Calculated properties

compound, symmetry, case, functional, remark, result
molybdenum, Im-3m, "O_{i} migration, p(O2) = 1 bar, dilute-solution approximation, compound formation neglected", r2SCAN+rVV10 + harmonic transition-state theory on rescaled r2SCAN geometries and vibrations, "the same calculation in r2SCAN missed its lab check on diffusivities; in at least one functional the barrier is too small to resolve; rough, as the barrier is comparable to kT; beyond the dilute limit, so only a formal value", log10 of the permeability in atoms/(m s) (100 °C) 20.8; log10 of the permeability in atoms/(m s) (400 °C) 19.4; log10 of the permeability in atoms/(m s) (800 °C) 18.8
free-standing wurtzite (P6_3mc) ZnO(10-10) slab with 3 cation layers, -, no adsorbates, r2SCAN+rVV10, not checked against measurements, surface stress along the cell's 3.23 Å edge (positive if tensile) -1.63 N/m; surface stress perpendicular to the cell's 3.23 Å edge (positive if tensile) -1.31 N/m; magnitude of the shear surface stress along the cell's 3.23 Å edge 0.00 N/m
free-standing (110) slab of tetragonal (P42/nmc) HfO2 with 4 cation layers, -, "(a, b, c) = (3.6, 3.6, 5.2) Å for indexing, 2:1 F-for-O exchange on both faces, 2 O replaced per face per 26 Å² cell", r2SCAN on r2SCAN+rVV10 geometries, "not checked against measurements; the film left that phase as it relaxed, and what it became depends on the search", "excess energy per surface area (mean of both faces, relative to the crystal and free HF and H2O at 0 K) -1.787 J/m²; energy relative to the bulk monoclinic (P21/c) phase and free HF and H2O at 0 K -577.5 meV per cation; magnitude of the difference between its faces' vacuum levels 0.00 eV"
Pt, Fm-3m, Zr on Pt's site at the coherent twin boundary on (111), DFT (r2SCAN), this method missed its lab check, change in the fault energy per 1% of sites (estimated for a dilute random solution) -6.5 mJ/m²
wurtzite Al0.75Sc0.25N with Zn on 18.8% of the cation sites and compensating vacancies on 6.25% of the N sites, -, "stress-free, one quasi-random Al27Sc12Zn9N45 cell, lowest unconstrained path found for polarization reversal in 48 formula units", HSE06 on r2SCAN+rVV10 geometries, -, computed band gap (at the transition state) 2.09 eV
hydroxylated monoclinic ZrO2(-111) with 4.5 bridging OH nm⁻², -, "reaction Ru(dmbd)(CO)3 → Ru(dmbd)(CO)2* + CO (Ru(dmbd)(CO)3 = tricarbonyl(2,3-dimethylbutadiene)ruthenium), in-plane cell area 1.33 nm²", r2SCAN+rVV10, -, length of the new Ru-O bond in the product 2.22 Å
α-cristobalite SiO2(101) surface with 4.9 single silanol groups per nm², -, "intact adsorbed SiPh(OMe)3, at a coverage of 0.61/nm²", r2SCAN on r2SCAN+rVV10 geometries, -, shift of the vacuum level by the adsorbate (relative to the adsorbate-free surface) -1.03 eV
one Ag atom on free-standing monolayer graphene with a single C vacancy at 4% biaxial stretching, -, transition state for permeation through the layer, r2SCAN+rVV10, -, distance from the sheet's mid-plane 0.00 Å; Bader charge of Ag 0.56 e; Hirshfeld moment of Ag 0.10 μB; net spin moment 1 μB; shortest Ag-C distance 1.87 Å; deformation energy of the sheet 1.61 eV